Computed values

MoN2 (P-6m2), interstitial Al
functional: r2SCAN
remark: may include the filling of a band, with the framework broken
Al–host binding energy for a single guest atom: -3.76 eV

Ni7Pt3 (Pmm2), Al_i defect
functional: r2SCAN
remark: with one Pt atom pushed out of its site, with the framework broken
Al–host binding energy for a single guest atom: -0.96 eV